Computed values

crystal & space group & method & remark & result \\
\hline
TaAgCu4 & F-43m, cubic & HISS & without LO-TO splitting & highest optical phonon frequency at Γ 358 cm⁻¹ \\
Ba3SrAg4Se6 & Cm & SevenNet-0 (machine-learned potential) & - & formation energy per atom -1.2 eV per atom \\
Zr4V4Al3Ga & Amm2 & PBEsol+DMFT & - & largest long-lived d-shell local moment in the paramagnetic state 0.393 μ_B; maximum equal-time d-shell moment 1.955 μ_B; quasiparticle mass enhancement factor m*/mb 1.234 \\
Fe3IrN & Pm-3m & rev-vdW-DF2 & - & near-Fermi-level density of states (DOS, window half-width ≈ 0.4 eV) 1.097 states/eV per atom; spin polarisation in the vicinity of the Fermi level -21.48 %; largest atomic spin magnetic moment 2.306 μ_B \\